Computed values

gallium zinc oxide (amorphous, 1 Ga per 2 Zn), O atom (neighbours Ga at 1.82 Å (which has 4 O), Zn at 1.94 Å (4 O), Zn at 1.96 Å (4 O)), quenched, defect-free, sample ID 4, 1 eV broadening applied, energy calibrant: measured ZnO peak
functional: r²SCAN with half a core hole
remark: not checked against measurements; a learned potential made the glass
O K-edge XANES peak height (absolute cross section, peak 1 of 2): 0.96 Mb
O K-edge XANES peak height (absolute cross section, 2nd of 2 peaks): 1.09 Mb

amorphous phase of Ti72C18N10, amorphized by a melt-quench cycle
functional: DFT (PBEsol)
remark: a learned potential made the glass
closest N···N contact: 2.59 Å
shortest N–C distance: 2.61 Å
shortest N–Ti distance: 1.90 Å
closest C···C contact: 2.72 Å
shortest C–Ti distance: 1.98 Å
closest Ti···Ti contact: 2.42 Å

AlN, H_i-Mg_Al, net spin moment: 0 μB for charge 0, 1 μB for charge -1, metastable defect configuration for charge -1
functional: r²SCAN + one-dimensional multiphonon theory with HSE06 coupling
remark: one charge is never the lowest (negative U); one vibration describes it poorly; from an extrapolated curve; such values missed their lab check badly, and real capture can be far faster
electron capture cross-section σ_n at 300 K via direct multiphonon emission, defect charge q = 0 before capture: 5.2e-21 cm²

perovskite BaTiO3 with 1 Sr for Ba and 1 Hf for Ti in 8 formula units, one quasi-random cell, stress-free, space group R3m, pseudocubic axes a ≤ b ≤ c, single domain at 0 K and fixed strain
functional: DFT (LDA)
remark: the same calculation in r2SCAN+rVV10 missed its lab check; seems to include a switch that may be irreversible; the cell is polar, so this may be a frozen ferroelectric's response
c-axis large-signal dielectric constant κ for a ±1 MV/cm field swing: 234
dielectric polarization induced by a c-axis bias of 1 MV/cm of the stiffer polarity: 4.52 μC cm⁻²
stored energy per unit volume at 1 MV/cm applied along c in the stiffer sense: 2.14 J/cm³
field-induced polarisation along c at 1 MV/cm, softer sense: 36.66 μC cm⁻²
energy stored per unit volume at 1 MV/cm with the field along c in the more easily polarised sense: 6.39 J/cm³

reaction Ir(C2H4)2(Cp)* → Ir(C2H4)(Cp)* + C2H4* on Ir(111) precovered with 5.6 CO per nm², surface cell area 1.61 nm²
functional: harmonic transition-state theory on optB88-vdW//rev-vdW-DF2
remark: the same calculation in rev-vdW-DF2 missed its lab check on clean surfaces' barriers; DFT didn't follow the whole path; may be too fast, as any rise to the separated fragments isn't counted
log10 of the forward rate constant in s⁻¹ at 200 °C: -3.0
log10 of the forward rate constant in s⁻¹ at 300 °C: -0.4
log10 of the forward rate constant in s⁻¹ at 400 °C: 1.4
log10 γ (reaction probability per gas-phase collision with the surface, no blocking by the layer, 300 °C): -9.1

gas-phase ligand-exchange reaction HfH3(CH3O) + AlH3 → HfH4 + AlH2(CH3O)
functional: PBE0-D3(BJ)//ωB97X-D3(BJ)
remark: not checked against measurements
H(products) − H(reactants) at 298 K: 88.2 kJ/mol

β-Si3N4(10-10) with 4.5 NH2 and 4.5 NH per nm², band of the Si-N stretch of NH2 bonded to Si (mixed with the motion of the slab's own bonds; one mode per cell) at the reacting site after the step N-H* + SiMe3(NMe2) → N-SiMe3* + HNMe2, 1.3 nm² cell
functional: HSE06-D3(BJ)
remark: such values missed their lab check in r2SCAN+rVV10; the product may have lower forms
ω_harm: 843 cm⁻¹

a shorted capacitor of polar (Pca21) Hf0.5Zr0.5O2 (001) between W(110) electrodes, 8 cation planes thick, ordered alloy, bcc W strained to fit the film, abrupt single-domain model, polarization counted from cubic fluorite, polarized from bottom to top, with one added H atom between cation planes 5 and 6 from the bottom, one per 79 Å², neutral cell, planes counted from the interface that the polarization points away from
functional: r²SCAN+rVV10
remark: not checked against measurements
out-of-plane component of the cation–anion relative polar displacement for cation layer 2: 0.27 Å
out-of-plane component of the cation–anion relative polar displacement for cation layer 3: 0.28 Å
out-of-plane component of the cation–anion relative polar displacement for cation layer 4: 0.28 Å
out-of-plane component of the cation–anion relative polar displacement for cation layer 5: 0.30 Å
out-of-plane component of the cation–anion relative polar displacement for cation layer 6: 0.37 Å
out-of-plane component of the cation–anion relative polar displacement for cation layer 7: 0.36 Å

fluorinated anatase TiO2(101) with 5.2 terminal and 5.2 bridging F per nm², etch step *TiF2 + HF(g) → *TiF2-F + H (on 1 O) (HF splitting its H-F bond), 1.16 nm² surface cell
functional: rev-vdW-DF2//r²SCAN+rVV10
remark: not checked against measurements
activation barrier relative to the adsorbed reactants: 1.10 eV
saddle-point energy relative to the separated-reactant asymptote: 0.90 eV
reverse barrier height: 0.35 eV

Hf0.5Zr0.5O2:(La,H) in the polar Pca2₁ phase, 3.12% cation-site La and 1.56% anion-site H, unstressed, one Zr16Hf15LaO63H SQS, uniform polarization inversion, polar → tetragonal → reversed polar
functional: DFT (PBEsol)
remark: the same calculation in r2SCAN+rVV10 missed its lab check; real films switch at far lower fields
intrinsic coercive field from the maximum slope of the switching path, forward: 13.1 MV/cm
intrinsic coercive field from max. dE/dP along the path, backward switching: 12.2 MV/cm

amorphous In-Ga-Zn oxide (In:Ga:Zn = 1:2:1), O atom (bonded to 2 In and 1 Ga at 1.84 to 2.13 Å), defect-free, quenched sample 6
functional: LAK on r²SCAN geometries
remark: such values missed their lab check; a learned potential made the glass
C_Q(¹⁷O): 5.47 MHz

an O vacancy near the interface of amorphous La2O3 on amorphous HfO2, 0.5 Å into the amorphous HfO2 from interface 1, total charge 0, reaction: the O vacancy + H2 → 2 H on its cations
functional: r²SCAN + harmonic transition-state theory
remark: one path at one site in one model; may include a change elsewhere in the stack; a lower spin state wasn't relaxed; only H's modes are counted; no tunnelling; not checked against measurements
reverse-rate isotope ratio, H over D, at T = 125 °C: 1.0
reverse-rate isotope ratio, H over D, at T = 400 °C: 1.1

amorphous In-Zn-O (In:Zn = 1:1) containing one interstitial O2 molecule, mean of void-adjacent sites
functional: hybrid DFT (HSE06)
remark: a learned potential made the glass; not checked against measurements, and a related check on crystals missed
(0/−2) charge transition level below the CBM: 0.39 eV

product complex of the gas-phase protolysis ScCp2Cl + HBr → ScCp2Br + HCl, multiplicity: singlet
functional: ωB97X-D3(BJ)
distance between the Sc and Cl atoms whose bond is broken in the reaction: 2.80 Å
Mayer bond order of the Sc–Cl bond broken in the reaction: 0.40
distance between the H and Br atoms whose bond is broken in the reaction: 2.13 Å
Mayer bond order of the H–Br bond broken in the reaction: 0.15
r(Sc–Br) for the bond made in the reaction: 2.63 Å
MBO of the Sc–Br bond that forms in the reaction: 0.77

MoCl5 adsorbed on Si-terminated tetragonal MoSi2(112) precovered with 5.6 I per nm², 1.24 nm² cell
functional: RPBE//rev-vdW-DF2
remark: the same calculation in rev-vdW-DF2 missed its lab check on clean surfaces; the surface itself rearranges; the layer rearranges into a higher form than its reference, and a lower one may exist; the search may have missed a lower arrangement of the layer
chemisorption or physisorption energy (negative if bound): 0.84 eV

cubic boron nitride, zinc-on-boron substitution, charge +1, spin 1, about C3v symmetry, nucleus: Zn with 4 N at 1.79 to 1.83 Å, part of the defect, 1.83 Å from the atom with the most spin
functional: hybrid DFT (HSE06)
remark: the isotropic part lacks core polarization
⁶⁷Zn isotropic hyperfine interaction A_iso: -47.6 MHz
b(⁶⁷Zn) (hyperfine convention A∥ = a + 2b): -6.97 MHz

substitution step from [Sn(C2H3O2)(OH)3(H2O)2] + C2H4O2 to [Sn(C2H3O2)2(OH)2(H2O)2] + H2O in water, ligand, in any protonation state: acetate
functional: LC-ωPBE-D3(BJ)/SMD//B3LYP-D4 with no outer waters
remark: not checked against measurements, and ωB97M-V/SMD's mean absolute error on binding constants is 9.3 log units
log K_eq at 25 °C: 2.2

reduced-density amorphous InGaZnO4 (ρ = 5.24 g cm⁻³), O vacancy holding one H (charge 0; as H on metal; the missing O was bonded to 2 Ga and 1 Zn; nearest metals Zn at 1.8 Å, Ga at 2.0 Å, Ga at 2.8 Å, Ga at 3.7 Å and Ga at 4.0 Å)
functional: hybrid DFT (HSE06)
remark: not checked against measurements; a learned potential made the glass
E_q − ½(E_(q−1) + E_(q+1)) (> 0: charge state q never stable): 1.54 eV

zinc-blende AlP, substitutional vanadium impurity at the Al site
functional: DD-RSH-CAM
remark: this method missed its lab check on levels
no-phonon line energy for hole trapping by the defect in charge state -1: 2.04 eV
E_rel (h⁺ capture at q = -1): 0.26 eV
⟨ħω⟩ (h⁺ capture, initial q = -1): 43 meV
lower limit of the Huang-Rhys parameter for hole capture at q = -1: 6.0
classical barrier for nonradiative hole capture in charge state -1: 3.09 eV
PL peak position for radiative hole capture by the -1 charge state: 1.78 eV

β-Ga2O3 in C2/m, #12, v_O-In_Ga, charge +1, spin 1/2, on the Ga site with 4 O at a mean 1.84 Å and the O site with 3 Ga at a mean 1.91 Å, about Cs symmetry, nucleus: O with 4 Ga at 1.92 to 2.08 Å, 3.99 Å from the atom with the most spin
functional: PBEsol on HSE06 geometries
remark: this charge is never the stable one
¹⁷O A_iso: -24.7 MHz
axial component of the ¹⁷O hyperfine tensor, (A∥ − A_iso)/2: -2.67 MHz
∫(ρ↑ − ρ↓) dV over the atom's Voronoi cell: 0.022 electrons

BaZrO3 in Pm-3m, #221, (100) cleavage, cubic perovskite, d = 2.10 Å between the separated layers, one face terminated by Zr and O, the other by Ba and O
functional: DFT (r2SCAN)
traction at a rigid opening displacement of 1.4 Å: 8.36 GPa
traction at a rigid opening displacement of 1.9 Å: 4.42 GPa
traction at a rigid opening displacement of 2.6 Å: 1.69 GPa
traction at a rigid opening displacement of 3.6 Å: 0.40 GPa

hexagonal La2O3 in P-3m1, #164, Sr_La-Hf_La, charge +1, spin 1/2, about C1 symmetry, nucleus: La with 7 O at 2.33 to 2.75 Å, 2.66 Å from the atom with the most spin
functional: r²SCAN on HSE06 geometries
remark: a lower, rearranged state exists
∫(ρ↑ − ρ↓) dV over the atom's Voronoi cell: 0.008 electrons

aqueous cleavage of the Ga-O bond of Ga(OH)2(H2O)-OZn(OH)(H2O)2 (a cluster model of an oxide of In, Ga, Zn or Sn, such as IGZO or ITO) by HF with H3O⁺, 3 additional explicit water molecules, 1 M preassociated etchant, incoming ligand binds to the metal first
functional: ωB97M-V/C-PCM//B3LYP-D4
remark: this method missed its lab check; a structure keeps a stray imaginary mode; includes the metal's uptake of water; the metal may hold too few waters; forms with a further bridge, which can be much lower, were left out
G(product complex) − G(separated reactants) at 25 °C: -121.0 kJ/mol

Si, Pt_Si-Bi_Si, charge 0, spin 1/2, about Cs symmetry, nucleus: Si with 3 Si at 2.32 to 2.35 Å and 1 Pt at 2.33 Å, 2.33 Å from the atom with the most spin
functional: PBEsol on HSE06 geometries
remark: the ground state is unsure
∫(ρ↑ − ρ↓) dV over the atom's Voronoi cell: 0.048 electrons